Simulation summary

## bare Si(100), with buckled dimers (p(2×2)), surface Si atom (bonded to 3 Si, and to N of the adsorbate; 0.4 Å below the adsorbate-free surface's top heavy atom; one of 2 alike) beside intact adsorbed N2O, coverage 0.85 per nm²
HSE06 ΔSCF on r2SCAN+rVV10 geometries results
remark: at best metastable, as a reacted form is lower
silicon 2p3/2 ionisation energy referred to the adsorbate-free surface's vacuum level after calibration against a single measured line: 104.57 eV
silicon 2p3/2 core-electron binding energy shift (ΔCEBE) from the same level in the substrate: 0.28 eV

## amorphous SiO<sub>2</sub> with 4.1 Si-CH<sub>3</sub> groups/nm², surface Si atom (bonded to 3 O, and to O of the adsorbate; 2.0 Å below the adsorbate-free surface's top heavy atom) beside reacted 2,2,6,6-tetramethyl-3,5-heptanedione (enol) (turned into C12H23O2 (with CH3 from the slab, on Si)), coverage 0.34 per nm²
HSE06 ΔSCF on r2SCAN+rVV10 geometries results
remark: its lab check passed, but had no case like this; one small patch, and a learned potential made the glass; other products may be lower
silicon 2p3/2 ionisation energy referred to the adsorbate-free surface's vacuum level after calibration against a single measured line: 108.01 eV
silicon 2p3/2 core-electron binding energy shift (ΔCEBE) from the same level in the substrate: -0.10 eV